Calculated properties

| formula | space group | case | theory | remark | result |
|---|---|---|---|---|---|
| HF adsorbed on Si-terminated t-WSi2(112) | - | - | detailed balance with unit sticking on rev-vdW-DF2 | this method missed its lab check on binding energies | log10 of the desorption rate constant in s⁻¹ (200 °C) 11.5; log10 of the desorption rate constant in s⁻¹ (300 °C) 11.8; log10 of the desorption rate constant in s⁻¹ (400 °C) 12.1 |
| gaseous InH3(AsH3) | - | name: (arsine)trihydridoindium | CCSD(T)//ωB97X-D3(BJ) | not checked against measurements | vertical ionization energy 9.85 eV; adiabatic ionization energy (the cation is in loosely held pieces) 7.42 eV; adiabatic electron affinity 0.28 eV; anion vertical detachment energy 1.21 eV |
| a-In–Ga–Zn–O with cation ratio In:Ga:Zn = 1:3:6 | - | O atom (bonded to 1 Ga and 3 Zn; 2.65 Å from the defect) at interstitial H (charge -1; as H on metal; nearest metals Zn at 1.7 Å, Zn at 1.7 Å, Ga at 2.6 Å, Zn at 2.7 Å and Ga at 3.0 Å) | r²SCAN | not checked against measurements; a learned potential made the glass; usually not the lowest form at this charge; without the cell's charged background, about 0.2 eV higher per unit of positive charge; with the core hole its sign may differ | initial-state O 1s binding-energy shift (relative to its element's mean in the defect-free film) -0.15 eV; initial-state O 1s binding-energy shift (relative to the same atom without the defect) -0.14 eV |
| monoclinic hafnium dioxide | - | interstitial P | DD-RSH-CAM | - | distance from the P atom to its nearest neighbour, O (charge +5) 1.60 Å; distance from the P atom to its nearest neighbour, O (charge +3) 1.56 Å; distance from the P atom to its nearest neighbour, O (charge +1) 1.67 Å; distance from the P atom to its nearest neighbour, O (charge -1) 1.73 Å; distance from the P atom to its nearest neighbour, Hf (charge -3) 2.44 Å |
| 4H-SiC | P63mc | Mo on Si's site, on the quasi-cubic site of Si, net spin 0 μB at charge +2 and 1 μB at charge +1 | DD-r2SCAN + one-dimensional multiphonon theory with HSE06 coupling | such values missed their lab check badly, and real capture can be far faster | direct multiphonon capture cross-section at 300 K (hole capture at charge +1) 1.8e-19 cm² |
| first transition state in the aqueous cleavage of the Si-O bond of Si(OH)2-O in the ring Si(OH)2O(SiH2O)2 (a cluster model of strained SiO2) by OH⁻ | - | 3 further explicit waters, etchant at 1 mol/L, associative path; at this point: Si-O forms and 2 H transfers | B3LYP-D4/C-PCM | - | Si-O distance (bond to the leaving group) 1.665 Å; magnitude of the imaginary frequency 255 cm-1; Si-O distance (forming bond) 2.124 Å; angle between the forming bond and the bond to the leaving group 83 degrees |
| sphalerite zinc(II) selenide | - | interstitial P | HSE | a lower state may be missing; a charge may not be stable; a further charge may be stable; this method missed its lab check | highest stable charge 3 e |
| SiH on Ru(10-15) | - | A = 1.35 nm² | optB88-vdW//rev-vdW-DF2 | a forced packing, past saturation | mean formation energy per adsorbate (17.7 per nm², against SiH4(g) and H2(g)) -0.79 eV |
| (111) face of bare silver | - | ordered monolayer of the phosphonic acid C18H39O3P (R-PO(OH)2 → RPO3H* + ½ H2, R = octadecyl) | rev-vdW-DF2 | this kind of calculation missed its lab check | packing density with the lowest energy per molecule (out of 3.47, 3.97 and 4.63) 3.97 molecules/nm² |
| clean (111) surface of rhodium | - | intact adsorbed SiMe3(NMe2), at a coverage of 1.01/nm² | r2SCAN on r2SCAN+rVV10 geometries | - | work function with the adsorbate 3.65 eV |
| the gas-phase silylation WH2Cp2 + Si2H6 → WH(SiH3)Cp2 + SiH4 | - | - | r2SCAN-D4//ωB97X-D3(BJ) | not checked against measurements | reaction enthalpy at 298 K -24.8 kJ/mol |
| amorphous Si3N4 with surface densities of 4.3 NH2 and 4.3 NH per nm² | - | reaction N-H* + SiMe2(nBu)(NMe2) → N-SiMe2(nBu)* + HNMe2 (SiMe2(nBu)(NMe2) = butyl(dimethylamino)dimethylsilane), lateral cell area 2.33 nm², under 10 Pa of gas | transition-state theory on rev-vdW-DF2//r2SCAN+rVV10 | this method missed its lab check on sticking probabilities; its edge-sharing tetrahedra may be unusually reactive; one patch of a glass that a learned potential made; the slab has a lower form | log10 of the net rate per site in s⁻¹, ignoring competing reactions (150 °C) -11.5; log10 of the net rate per site in s⁻¹, ignoring competing reactions (250 °C) -10.0; log10 of the net rate per site in s⁻¹, ignoring competing reactions (350 °C) -9.0; log10 of the net rate per site in s⁻¹, ignoring competing reactions (450 °C) -8.3 |
| hydroxylated monoclinic ZrO2(-111) with 4.5 bridging OH nm⁻² | - | butanal adsorbed, supercell area of 1.33 nm² | transition-state theory on ωB97M-V//r2SCAN+rVV10 | not checked against measurements; includes a rearrangement of the surface | Arrhenius activation energy of molecular desorption (250 °C) 1.11 eV; log10 of the rate constant of molecular desorption in s⁻¹ (150 °C) 4.8; log10 of the rate constant of molecular desorption in s⁻¹ (250 °C) 7.3; log10 of the rate constant of molecular desorption in s⁻¹ (350 °C) 9.0; log10 of the rate constant of molecular desorption in s⁻¹ (450 °C) 10.2 |
| 2H-MoS2 (P63/mmc) with As on 2.08% of the S sites (7.7×10²⁰ cm⁻³) | - | bulk layered crystal, periodic array of neutral dopants, at the undoped r2SCAN+rVV10 lattice, no spin-orbit coupling | r2SCAN on r2SCAN+rVV10 geometries | the same calculation in HSE06 missed its lab check | optical effective mass (undoped host with as many holes in rigid bands) 0.858 m_e; unscreened plasma energy (undoped host with as many holes in rigid bands) 1.11 eV |
| gaseous tungsten hexachloride (WCl6) | - | Cl atom (bonded to W; one of 6 alike), molecule in vacuo | PBEsol ΔSCF on r2SCAN+rVV10 geometries | its lab check passed, but lacked some of these elements | core-level Cl 2p3/2 binding energy (from the vacuum level, calibrated to one measured line) 205.69 eV; core-level Cl 2p3/2 binding-energy shift (relative to Cl bonded to H in gaseous HCl) -1.70 eV |
| lone aluminum atom on a free-standing one-layer InSe membrane with one missing Se atom in the top face | - | - | r2SCAN+rVV10 | not checked against measurements; a trap on the path costs more to leave; from below, a trap on the path costs more to leave | barrier to pass through the sheet from where it lands (from above) 0.96 eV; barrier to pass through the sheet from where it lands (from below) 0.90 eV |
| gas-phase dissociative electron attachment e⁻ + V(NMe2)4 → V(NMe2)3 + NMe2⁻ | - | - | r2SCAN-D4//ωB97X-D3(BJ) | not checked against measurements | thermochemical threshold energy at 0 K 2.63 eV |
| an extra La atom in organosilicate glass (SiCOH) with one methyl group to three Si | - | mean over cells' lowest sites | HSE06 on r2SCAN geometries | not checked against measurements; the glass is a bond-switching model | transition level above valence band (+2/+1) 2.51 eV; transition level above valence band (+1/0) 5.76 eV |
| a-InGaZnO4 (cooling rate 270 K/ps) | - | Ga atom (bonded to 4 O; 3.91 Å from the defect) at an O vacancy (charge 0; the missing O was bonded to 2 In and 1 Ga; nearest metals In at 1.0 Å, In at 2.2 Å, Ga at 2.9 Å, Ga at 3.4 Å and Zn at 3.7 Å) | LAK on r2SCAN geometries | such values missed their lab check; a learned potential made the glass; the structure isn't a minimum in HSE06 | quadrupole coupling C_Q of ⁷¹Ga 24.1 MHz |
| GaAs (gallium(III) arsenide) | F-43m | ordered substitutional alloy with P occupying 1/8 of the As sites, F-43m Ga8As7P cell, zero net charge, [111] tensile loading, transverse and shear stresses relaxed | RPBE | not checked against measurements; earlier instabilities weren't tested | ideal tensile strength (first peak of the true stress) 9.82 GPa; engineering tensile strain at the peak stress 14 %; change in the ideal tensile strength from the pure host's 2.6 % |
| Pd2Si (dipalladium silicide) | P-62m | substrate-free layer, 0.32 nm thick, parallel to the (11-20) plane, [0001] transport at 300 K, asymmetrically terminated film of 5 atomic planes, Pd outermost on top with the next Pd plane 0.44 Å below the cut | PBEsol + non-self-consistent spin-orbit coupling on rescaled r2SCAN geometries | not checked against measurements | ballistic conductance per width 2.03 G₀/nm; ballistic conductance per cross-sectional area 0.490 ×10¹⁵ S/m²; ratio to the bulk's ballistic conductance per area 1.03; ratio to the bulk's conductivity (at the same constant relaxation time) 0.561 |
| the gas-phase ligand exchange NbCl5 + SiH2I2 → NbCl4I + SiH2ClI | - | - | transition-state theory with Eckart tunneling on ωB97M-V//ωB97X-D3(BJ) | not checked against measurements | log10 of the rate constant in cm³ molecule⁻¹ s⁻¹ (100 °C, high-pressure limit) -25.1; log10 of the rate constant in cm³ molecule⁻¹ s⁻¹ (200 °C, high-pressure limit) -23.0; log10 of the rate constant in cm³ molecule⁻¹ s⁻¹ (300 °C, high-pressure limit) -21.7; log10 of the rate constant in cm³ molecule⁻¹ s⁻¹ (400 °C, high-pressure limit) -20.7 |
| surface reaction CH3N(CH2)CHC(CH2)O(a) → CH3NCHC(CH2)O(a) + CH2(a) over Ni-terminated Ni2Si(100) (δ phase, axes b < a < c) | - | - | harmonic transition-state theory on RPBE//rev-vdW-DF2 | - | log10 of the forward rate constant in s⁻¹ (200 °C) 1.6; log10 of the forward rate constant in s⁻¹ (300 °C) 3.7; log10 of the forward rate constant in s⁻¹ (400 °C) 5.1; log10 of the backward rate constant in s⁻¹ (300 °C, per site at unit coverages) 2.2 |
| cyclo[C(O)CH2CH2CHCHCH2CH2CH](ads) + O(ads) → cyclo[C(O)CH2CHCHCHCH2CH2CH](ads) + OH(ads) on Cu(111) | - | - | optB88-vdW//rev-vdW-DF2 | the same calculation in rev-vdW-DF2 missed its lab check | activation barrier from the separately adsorbed reactants 0.58 eV |
| Si(111) with a monolayer of Cl (one on each outermost Si atom) | - | etch step (*Si)3SiCl + MeOH(g) → (*Si)3Si(OCH3) + HCl(g) (MeOH replacing Cl), in-plane cell area of 1.15 nm² | r2SCAN+rVV10 | this method missed its lab check on barriers | activation barrier (from the adsorbed state) 1.70 eV; transition-state energy (relative to the separated reactants) 1.48 eV; reverse barrier (from the adsorbed products) 1.61 eV; overall barrier (largest rise from any state to a later one, desorption included) 1.70 eV |
| B2 PdBe | Pm-3m | r2SCAN structure | HSE | the lattice has imaginary phonons at 295 K in one or more functionals | mean Fermi velocity 10.0 ×10⁵ m/s |
| gaseous Hf(NMe2)2 | - | name: bis(dimethylamido)hafnium | CCSD(T)//ωB97X-D3(BJ) | not checked against measurements; more diffuse functions might bind the anion more; the ion is at best metastable | adiabatic electron affinity -0.06 eV; anion vertical detachment energy 0.07 eV |
| reaction Co(acac)2(g) + 2 SiH4(g) → CoSi2(s) + CH3CHCHC(CH3)O(g) + CH3CCH(g) + HCHO(g) + CO(g) + 3 H2(g) + H2O(g) | - | acac: acetylacetonate | ωB97M-V with measured sublimation enthalpies and rev-vdW-DF2's formation energy of the solid | this method missed its lab check | reaction enthalpy at 298 K 1.79 eV |
| gas-phase dissociation BH2(SiMe3)⁺ (rearranged) → BH(SiMe3)⁺ + H | - | - | ωB97M-V//ωB97X-D3(BJ) | not checked against measurements | dissociation energy at 0 K 2.83 eV |
| gaseous TaS2 | - | name: tantalum disulfide | ωB97X-D3(BJ) | - | zero-point energy 0.081 eV |
| gas-phase oxidative addition Ru(Me-amd)2(CO) + H2 → RuH2(Me-amd)2(CO) | - | Me-amd: N,N'-dimethylacetamidinate | PW6B95-D3(BJ) on a saddle from the learned potential OrbMol-v2 | not checked against measurements; DFT didn't confirm this saddle | transition-state electronic energy relative to the separated reactants (singlet path, step 2 of 2) 75.9 kJ/mol |
| hydroxylated anatase TiO2(001) at a terminal OH coverage of 4.7 nm⁻² | - | C atom (in C5H16NSi, which has no bond to the surface; bonded to 3 H and N; one of 2 alike) of reacted SiMe3(NMe2) (turned into C5H16NSi (with H from the slab, with no bond to the surface)), at a coverage of 0.78/nm² | HSE06 ΔSCF on r2SCAN+rVV10 geometries | not checked against measurements; the real surface's full reconstruction is left out; other products may be lower | core-level C 1s binding-energy shift (relative to C bonded to 3 H and N in gaseous SiMe3(NMe2)) 1.02 eV |